Calculated properties

According to vdW-DF, monoclinic AlCo2Ni (space group #11) (on the lattice of IrCo2Ni) has a magnetic moment of 0.69 μB/atom.